First-principles data

DFT-r2SCAN gives a Zn interstitial defect in ordered Zr0.5Ti2.5N2 (space group C2/m) a single-atom zinc binding energy in the host of -2.65 eV, a voltage on addition of one Zn atom of -1.33 V, a relaxation volume Ω_rel of an interstitial zinc atom of 15.0 Å³ and a net spin moment change of the simulation cell after inserting one zinc atom of 0.00 Bohr magnetons.
r2SCAN+rVV10 gives interstitial Zn in Hg3ZnSe4 (space group I-42m) (remark: with the framework broken) a single-atom zinc binding energy in the host of -0.92 eV.
DFT-r2SCAN predicts that a Zn interstitial defect in Al3 C5 Hf3 (space group P6_3/mmc) has a single-atom zinc binding energy in the host of -5.51 eV, a voltage on addition of one Zn atom of -2.75 V, a relaxation volume Ω_rel of an interstitial zinc atom of 13.5 Å³ and a net spin moment change of the simulation cell after inserting one zinc atom of 0.00 Bohr magnetons.
DFT-r2SCAN gives a Zn interstitial defect in Pd1 Ti2 W1 (space group P4/mmm) a single-atom zinc binding energy in the host of -3.46 eV, a voltage on addition of one Zn atom of -1.73 V, a relaxation volume Ω_rel of an interstitial zinc atom of 22.0 Å³ and a net spin moment change of the simulation cell after inserting one zinc atom of 0.00 Bohr magnetons.
DFT-r2SCAN gives a Zn interstitial defect in rutile tin dioxide (space group P4_2/mnm) a single-atom zinc binding energy in the host of -2.47 eV, a voltage on addition of one Zn atom of -1.24 V, a relaxation volume Ω_rel of an interstitial zinc atom of 25.2 Å³ and a net spin moment change of the simulation cell after inserting one zinc atom of 0.00 Bohr magnetons.
DFT-r2SCAN gives a Zn interstitial defect in Ga1 N4 Ti8 (space group I4/m) (remark: for that concentration alone, with the framework broken) a single-atom zinc binding energy in the host of -2.25 eV.
DFT-r2SCAN gives interstitial Zn in PtAs (space group P-3m1) a single-atom zinc binding energy in the host of -0.07 eV, a voltage on addition of one Zn atom of -0.03 V, a relaxation volume Ω_rel of an interstitial zinc atom of 6.2 Å³ and a net spin moment change of the simulation cell after inserting one zinc atom of 0.00 Bohr magnetons.
DFT-r2SCAN gives a Zn interstitial defect in N2 Sc1 Ta1 (space group P6_3/mmc) (remark: with one N atom pushed out of its site, with the framework broken) a single-atom zinc binding energy in the host of -9.92 eV.
DFT-r2SCAN gives a Zn interstitial defect in Ge1 Ta1 (space group P2_13) a single-atom zinc binding energy in the host of -2.45 eV, a voltage on addition of one Zn atom of -1.22 V, a relaxation volume Ω_rel of an interstitial zinc atom of 14.6 Å³ and a net spin moment change of the simulation cell after inserting one zinc atom of 0.00 Bohr magnetons.
DFT-r2SCAN predicts that a Zn interstitial defect in Co1 Ni1 Si4 (space group P4/mmm) has a single-atom zinc binding energy in the host of -2.88 eV, a voltage on addition of one Zn atom of -1.44 V, a relaxation volume Ω_rel of an interstitial zinc atom of 10.1 Å³ and a net spin moment change of the simulation cell after inserting one zinc atom of 0.00 Bohr magnetons.
DFT-r2SCAN predicts that a Zn interstitial defect in Hf2 N4 Ti3 (space group P-3m1) has a single-atom zinc binding energy in the host of -2.45 eV, a voltage on addition of one Zn atom of -1.22 V, a relaxation volume Ω_rel of an interstitial zinc atom of 14.5 Å³ and a net spin moment change of the simulation cell after inserting one zinc atom of 0.00 Bohr magnetons.